Computed values

At the mBEEF level, Mg2Sc6N (space group Fm-3m, cubic) shows a volume of 21.2 Å³/atom.

At the LDA level, TiZrVSe6 (space group R3) (on the lattice of TiZrSnSe6) shows a net moment of 0.13 μB/atom.

At the HSE06 level, ScTa5 (space group Cmmm, orthorhombic) shows an energy of formation of 0.14 eV/atom.

At the r2SCAN level, Zr2Ti2PbSb (space group I4mm, tetragonal) shows a density of states within about 0.2 eV of the Fermi level of 0.785 states/eV per atom.

At the PET-OMat-S (machine-learned potential) level, La2CuSi3 (space group P-6m2, hexagonal) shows a volume of 21.4 Å³/atom.

According to HSE06, NaAgCdSnS4 (space group I-4, tetragonal) has a calculated band gap of 2.02 eV.

According to PBEsol, TaMoRuPt (space group Pmmm) has an energy of formation of -0.36 eV/atom.

According to PBEsol, EuLiSF (space group P4/nmm, tetragonal) has a volume of 16.4 Å³/atom.